Q: What does HISS give for a Si dangling bond (backed by three N) after O addition, near the interface of Si3N4 on the polar faces of GaN (Si3N4/GaN interface #2 (N-polar, (000-1)), 1.0 Å on the amorphous Si3N4 side) (remark: one site in one model; the site was built around H, so may be tight; a lower structure may be missing; the passivant also bonds to other atoms; its rebonding leaves an atom further out short of a bond; not checked against measurements)?
A: The passivation reaction energy (negative if exothermic) exchanging atoms with O2 molecules (Fermi level at mid-gap of GaN) is -2.83 eV and the passivation reaction energy (negative if exothermic) from H2O, releasing H2 (Fermi level at mid-gap of GaN) is -0.07 eV.